At the HSE06 on r2SCAN geometries level, an O atom (bonded to 1 Ga and 2 Zn; 2.56 Å from the defect) at interstitial H (charge -1; as H on metal; nearest metals Ga at 1.6 Å, Zn at 1.8 Å, Zn at 2.5 Å, Ga at 2.6 Å and Zn at 2.7 Å) in amorphous phase of InGaZnO4 (3 K/ps quench) (remark: such values missed their lab check; a learned potential made the glass; usually not the lowest form at this charge; the sign means little, as η is near 1) shows a NQCC C_Q for ¹⁷O of -3.45 MHz.